Crystal; Case; Theory; Remark; Closest Ru···Ru contact between the adsorbed molecule and the surface [angstrom]; d_min(C_molecule–Ru_surface) [angstrom]; Relative lengthening of the molecule's most elongated Ru-C bond upon adsorption [%]; net QTAIM (Bader) charge of the adsorbed species [e]
bare Ru(0001) surface; (1,3-cyclohexadiene)(p-cymene)ruthenium adsorbed, lateral cell area: 1.01 nm²; r2SCAN+rVV10; "crowded by its periodic images; the adsorbed molecule has a nearly broken bond"; 2.35; 2.17; 107; -0.64